First-principles data

We ran GGA-PBEsol on Cu2La (P6/mmm) and found that its a-axis lattice constant is 4.270 Å and its c lattice constant is 3.772 Å. Experiment gives Cu2La (P6/mmm) a = 4.346, c = 3.807 Å (AlB2 type, X-ray powder diffraction).
When a 2D sheet of ordered In0.5Ga0.5Se0.5Te0.5 (Cm) (number of layers: 2) is calculated with HSE06@PBE, the conduction band minimum below the vacuum level is 4.05 eV.
When the (001) surface of N5Sc4Y (I4/m) (film thickness 4.6 Å) is calculated with DFT-LDA (remark: doubtful: it includes the strain energy of another functional's geometry), the E_surf is 1.39 J m-2.
When the (100) surface of MoTaW (Fmm2) (film thickness 6.3 Å) is calculated with DFT-LDA, the average nearest-neighbor distance is 2.574 Å, the height difference between the highest and lowest nuclei in the film is 4.763 Å and the minimum interatomic distance is 2.531 Å.
We ran GGA-PBEsol on neutral Ni_Si (next to 1 Co and 3 Ni) in Co2NiSi6 (P-3m1) (periodic cell with 36 atoms) and found that its average outward relaxation of the first-neighbor shell around the defect is 0.071 Å and its maximum atomic displacement in the host lattice is 0.074 Å.
When the (11-20) surface of HfN (P63mc) (3.5 Å film) is calculated with GGA-PBE (remark: doubtful: it includes the strain energy of another functional's geometry), the E_surf is 0.94 J m-2.
When Co3Fe (Pm-3m) is calculated with GGA-PBEsol, the electronic DOS in a window of about ±0.2 eV centered on the Fermi energy is 1.116 states/eV per atom, the spin polarisation in the vicinity of the Fermi level is -53.69 % and the max. atomic spin moment ms is 2.484 Bohr magnetons.
We ran rVV10 on the (110) surface of BiTl (F-43m) (film thickness 4.8 Å) and found that its calculated VBM–CBM gap is 0.26 eV.
When GePdY (F-43m) is calculated with PET-MAD-S 1.6 (machine-learned potential), the formation energy is -0.85 eV per atom.
We ran SevenNet-0 (machine-learned potential) on the (0001) surface of Fe2S3 (R-3c) (film thickness 4.7 Å) and found that its E_surf is 0.70 J m-2.
When the (110) surface of beta-CSi (hydrogen-terminated film, 10.8 Å thick) is calculated with GGA-PBEsol, the surface energy referenced to the bulk and molecular H2 is -0.037 J m-2.
We ran WC on Bi substituting for S in S (P3221) (1 in 27) and found that its M_tot per cell is 1 Bohr magnetons and its max. atomic spin moment ms is 0.202 Bohr magnetons.
When In3La (Pm-3m) is calculated with GGA-PBE, the electronic DOS in a window of about ±0.2 eV centered on the Fermi energy is 0.566 states/eV per atom.
When Nb2Sn6V4Y (C222) is calculated with r²SCAN, the average distance d_avg from V to the 10 nearest atoms is 2.833 Å.
We ran DFT-LDA on neutral V_As (site 4 of 4) in ordered GaAs0.8Sb0.2 (Cm) (periodic cell with 30 atoms) and found that its average outward relaxation of the first-neighbor shell around the defect is -0.364 Å and its maximum atomic displacement in the host lattice is 0.621 Å.
We ran GGA-PBEsol on the (110) surface of bcc V (film thickness 8.4 Å) and found that its E_surf is 2.67 J m-2. When V (bcc, Im-3m) is measured, the mean surface energy is 2.5 J/m².